[DFT-HSE06] Ba3RuFe2Se9 (P-3m1) (remark: doubtful): volume per atom = 25.3 Å³ per atom
[HSE06+D3(BJ)] 1T-VSe2 (P-3m1), under an applied pressure of 0.5 GPa: volume per atom = 18.8 Å³ per atom
[DFT-r2SCAN] V3SnO8 (P2): volume per atom = 10.3 Å³ per atom
[MACE-MPA-0 (machine-learned potential)] ScCu7O12 (Im-3): arithmetic mean of the Voigt and Reuss shear moduli = 52.87 GPa, Young's modulus (Voigt–Reuss–Hill average) = 144.5 GPa, elastic stiffness constant C11 = 234.8 GPa, elastic stiffness constant C12 = 152.2 GPa, elastic stiffness constant C44 = 62.37 GPa, Poisson's ratio from the Hill-averaged bulk and shear moduli = 0.366
[DFT-r2SCAN] Pd5Bi (Cmme): volume per atom = 16.4 Å³ per atom
[GLLB-SC] Ta2SnO6 (C2/c), biaxially strained by -4.5% in the (010) plane: calculated energy gap = 2.86 eV
[GW (G0W0@HSE06)] Ga2PN (Pmc21): calculated energy gap = 1.42 eV
[DFT-HSE06] Fe3Co3Ni (I4mm), biaxially strained by +1.2% in the (110) plane: calculated energy gap = 0.00 eV